DFT results

| Formula | Space group | Theory | Result |
|---|---|---|---|
| Tl2TcBr2Cl4 | I4/mmm | r2SCAN with spin–orbit coupling | technetium orbital moment m_orb for S ∥ c -0.026 Bohr magnetons; orbital magnetic moment of technetium with spins along the a axis 0.008 Bohr magnetons |
| Mn2Pd5Sn | Pbam | r2SCAN with spin–orbit coupling | orbital magnetic moment of manganese with spins along the a axis 0.014 Bohr magnetons; manganese orbital moment m_orb for S ∥ c 0.013 Bohr magnetons |